Simulation summary

PBEsol predicts that RuNiGe$_{2}$ (P2$_{1}$) ((010)-plane biaxial strain: -2.4%) (remark: doubtful) has a N(E) within ~0.2 eV of E$_{F}$ of 0.170 states/eV per atom.
PBE gives LaFe3Sn2 (P6/mmm) (on the lattice of LaRu3Sn2) a N(E) within ~0.2 eV of E$_{F}$ of 0.987 states/eV per atom, a spin polarisation of the electronic states near the Fermi level of -18.11 % and a maximum atom-resolved spin moment of 2.390 Bohr magnetons.
LDA predicts that BaNbO3 (Pm-3m) (at 20 GPa) has a N(E) within ~0.2 eV of E$_{F}$ of 0.217 states/eV per atom.
PBE predicts that AuAl$_{3}$ (Fm$\bar{3}$m) (remark: doubtful) has a N(E) within ~0.2 eV of E$_{F}$ of 0.332 states/eV per atom.
LDA predicts that VPdGe (P4/nmm) has a N(E) within ~0.2 eV of E$_{F}$ of 0.986 states/eV per atom.
PBEsol+D3(BJ) predicts that Ag$_{2}$In$_{3}$ (C2/m) has a N(E) within ~0.2 eV of E$_{F}$ of 0.347 states/eV per atom.
LAK predicts that NbAl$_{3}$ (niobium trialuminide) (Cmmm) has a N(E) within ~0.2 eV of E$_{F}$ of 0.458 states/eV per atom and a Fermi velocity averaged over the Fermi surface of 5.678 10⁵ m/s.
LDA predicts that Ga$_{3}$N$_{2}$As (P3m1) has a N(E) within ~0.2 eV of E$_{F}$ of 0.109 states/eV per atom.
PBE predicts that MnFe (P4/mmm) (remark: doubtful: the run may have ended in a false, metastable or unconverged electronic or spin state) has a N(E) within ~0.2 eV of E$_{F}$ of 1.569 states/eV per atom and a Fermi velocity averaged over the Fermi surface of 3.084 10⁵ m/s.
AM05 predicts that 1T-palladium diselenide (P$\bar{3}$m1) (under 3 GPa pressure) has a N(E) within ~0.2 eV of E$_{F}$ of 0.409 states/eV per atom and a Fermi velocity averaged over the Fermi surface of 5.811 10⁵ m/s.
PBEsol gives CoP$_{4}$ (cobalt tetraphosphide) (Immm) (under 3 GPa pressure) a N(E) within ~0.2 eV of E$_{F}$ of 0.487 states/eV per atom.
r2SCAN+D3(BJ) predicts that HgPbO3 (R32) (on the lattice of HgGeO3) (remark: doubtful) has a N(E) within ~0.2 eV of E$_{F}$ of 0.066 states/eV per atom.